Within r2SCAN with HSE06 band edges, Ce on Ca's site in CaAlO(BO3) (space group Ccc2) (in the growth that favours it most) (remark: further charges may be stable) is found to have a formation energy for EF in the middle of the band gap of -0.65 eV.

Within r2SCAN+rVV10 with HSE06 band edges, the point defect Sn_Sb in Rb₂Sb₂Se₃S (space group P1) (Wyckoff site 1a, (x, y, z) = (0.73, 0.26, 0.47), atomic chemical potentials minimizing the defect formation energy) is found to have a formation energy for EF in the middle of the band gap of 0.36 eV.